{"formula": "La3Ni2Ru2P4", "sg": "P-3m1", "xc": "r²SCAN", "electric field gradient Vzz at Ni [×10²¹ V/m²]": 6.41, "η of the EFG at Ni": 0.00, "Ni quadrupolar coupling constant CQ (absolute value) [MHz]": 25.1, "highest pure quadrupole resonance frequency of nickel [MHz]": 12.6, "electric field gradient Vzz at Ru [×10²¹ V/m²]": -4.40, "η of the EFG at Ru": 0.00}
{"formula": "La3Ir2O", "sg": "C2/c", "xc": "r²SCAN", "formation energy per atom [eV/atom]": -1.48}
{"formula": "orthorhombic Ru-Ir compound Ru5Ir3", "sg": "Cmmm", "xc": "r²SCAN", "plasma energy ħω_p [eV]": 9.19, "RMS Fermi velocity [×10⁵ m/s]": 7.07, "ρ0 × λ [×10⁻¹⁶ Ω m²]": 4.44, "smallest intraband plasma frequency [eV]": 9.04, "maximum plasma energy ħω_p [eV]": 9.27, "resistivity × MFP along the best axis [×10⁻¹⁶ Ω m²]": 4.38}
{"formula": "monoclinic Ca-Pd-Sn compound Ca2PdSn3", "sg": "Cm", "xc": "r²SCAN", "R(450 nm) [%]": 55, "R(550 nm) [%]": 54, "R(633 nm) [%]": 55, "R(650 nm) [%]": 55}
{"formula": "rhombohedral Ti2Se2S", "sg": "R-3m", "xc": "r²SCAN+rVV10", "resistivity–mean free path product along the worst axis [×10⁻¹⁶ Ω m²]": 72.3}
{"formula": "K4NiPd3O8", "sg": "C2/m", "xc": "r²SCAN+U shifted to the HSE06 gap", "static refractive index n(0)": 2.41, "ion-clamped dielectric constant": 5.80, "n(589 nm)": 2.68, "Δn (long-wavelength limit)": 0.530, "birefringence value (Δn) at λ = 589 nm": 0.939, "E_onset (direct absorption, α = 1/μm) [eV]": 1.96}
{"formula": "monoclinic Pt-Au-Bi compound Pt2AuBi8", "sg": "C2/m", "xc": "r²SCAN+rVV10", "platinum 5d occupation number per atom": 9.0, "centroid of the occupied Pt 5d PDOS (EF = 0) [eV]": -3.53, "gold 5d occupation number per atom": 9.6, "centroid of the occupied Au 5d PDOS (EF = 0) [eV]": -4.98, "bismuth 6s occupation number per atom": 1.9, "centroid of the occupied Bi 6s PDOS (EF = 0) [eV]": -10.93}
{"formula": "monoclinic Ca6Ge2O", "sg": "P2_1/c", "xc": "r²SCAN", "second-order elastic constant C46 [GPa]": 0.5}